Computed values

At the r2SCAN on HSE06 geometries level, a Cu atom occupying a Ga lattice site in zinc-blende GaP (charge -1, spin 1/2, about C1 symmetry, nucleus: Ga with 4 P at 2.36 to 2.38 Å, 3.75 Å from the atom with the most spin, mean of 2 alike) (remark: the isotropic part lacks core polarization; in a test radical the isotropic part was over 25% off the all-electron value) shows a ⁶⁹Ga isotropic hyperfine coupling of 24.2 MHz and a Ga-69 dipolar hyperfine constant A$_{dip}$ (A∥ = A$_{iso}$ + 2A_dip) of 6.13 MHz.
At the PBEsol on HSE06 geometries level, Sn on Ga's site next to interstitial O in β-Ga2O3 (C2/m) (charge 0, spin 1/2, on the Ga site with 6 O at a mean 2.00 Å, about C1 symmetry, nucleus: Ga with 5 O at 1.86 to 2.01 Å, 2.01 Å from the atom with the most spin) (remark: this charge is never the stable one; the isotropic part lacks core polarization) shows a ⁶⁹Ga isotropic hyperfine coupling of -64.7 MHz and a Ga-69 dipolar hyperfine constant A$_{dip}$ (A∥ = A$_{iso}$ + 2A_dip) of -0.97 MHz.
According to r2SCAN on HSE06 geometries, a Fe–Li defect pair ($\mathrm{Fe_{Ga}}$–$\mathrm{Li_{Ga}}$) in wurtzite GaN (P6$_{3}$mc, #186) (charge +1, spin 3, about Cs symmetry, nucleus: Ga with 4 N at 1.93 to 1.95 Å, 4.54 Å from the atom with the most spin, mean of 2 alike) (remark: may be spin-contaminated; the isotropic part lacks core polarization; in a test radical the isotropic part was over 25% off the all-electron value) has a ⁶⁹Ga isotropic hyperfine coupling of -17.1 MHz and a Ga-69 dipolar hyperfine constant A$_{dip}$ (A∥ = A$_{iso}$ + 2A_dip) of 0.37 MHz.
According to DD-PBE0 on HSE06 geometries, a Ga–N defect pair ($\mathrm{Ga_{As}}$–$\mathrm{N_{As}}$) in zinc-blende GaAs (F$\bar{4}$3m, #216) (charge +1, spin 1/2, about C1 symmetry, nucleus: Ga with 3 Ga at 2.46 to 2.56 Å, part of the defect and with the most spin) (remark: the isotropic part lacks core polarization) has a ⁶⁹Ga isotropic hyperfine coupling of -71.9 MHz and a Ga-69 dipolar hyperfine constant A$_{dip}$ (A∥ = A$_{iso}$ + 2A_dip) of 74.9 MHz.